Computed values

DFT-PBEsol run on marcasite iron ditelluride (Pnnm), (010)-oriented surface, t_film = 6.2 Å (remark: doubtful) finished: surface energy = 1.1 J/m2
DFT-PBE run on tetragonal TiCrN2 (P4/mmm), (110)-oriented surface, t_film = 8.3 Å (remark: doubtful: it includes the strain energy of another functional's geometry) finished: surface energy = 1.1 J/m2
DFT-PBE run on rock-salt PbSe (Fm-3m), (110) surface, 15.4 Å film finished: surface energy = 0.4 J/m2
PET-OMAD-S (machine-learned potential) run on TiPtSi2 (Pmn21), (100) surface, 5.4 Å film finished: surface energy = 1.7 J/m2
PBE+rVV10L run on orthorhombic TiW (Cmmm), (010)-oriented surface, t_film = 6.8 Å (remark: doubtful: it includes the strain energy of another functional's geometry) finished: surface energy = 2.8 J/m2
DFT-PBE run on orthorhombic AuCu (Pmmn), (100)-oriented surface, t_film = 5.6 Å (remark: doubtful: it includes the strain energy of another functional's geometry) finished: surface energy = 1.1 J/m2
PET-OMAD-S (machine-learned potential) run on tetragonal Mo3B2 (P4/mbm), (100)-oriented surface, t_film = 6.0 Å finished: surface energy = 3.4 J/m2
MACE-MPA-0 (machine-learned potential) run on ZrAgGe (I4/mmm), (001) surface, 7.2 Å film finished: surface energy = 1.4 J/m2
DFT-PBEsol run on Ga2NAs (P3m1), (11-20) surface, 3.6 Å film finished: surface energy = 0.2 J/m2
PET-OMat-S (machine-learned potential) run on orthorhombic CsCNS (Pnma), (100)-oriented surface, t_film = 15.9 Å finished: surface energy = 0.1 J/m2
SevenNet-l3i5 (machine-learned potential) run on trigonal CoNi2Si6 (P-3m1), (11-20)-oriented surface, t_film = 3.8 Å finished: surface energy = 1.4 J/m2
SevenNet-0 (machine-learned potential) run on wurtzite magnesium oxide, (10-10)-oriented surface, t_film = 8.6 Å finished: surface energy = 1.3 J/m2; vs experimental value: MgO (Fm-3m): mean surface energy = 1 J/m² (298 K)
SCAN run on fcc calcium, (110)-oriented surface, t_film = 17.4 Å (remark: doubtful: it includes the strain energy of another functional's geometry) finished: surface energy = 0.6 J/m2
DFT-PBE run on monoclinic Li4Mg (C2/m), (100)-oriented surface, t_film = 13.7 Å (remark: doubtful: it includes the strain energy of another functional's geometry) finished: surface energy = 0.6 J/m2
PET-OMAD-S (machine-learned potential) run on HfZr2N3 (P-3m1), (10-10) surface, 11.2 Å film finished: surface energy = 2.8 J/m2
PET-OMat-S (machine-learned potential) run on Ta2O5 (Pmmn), (010) surface, 19.7 Å film finished: surface energy = 0.6 J/m2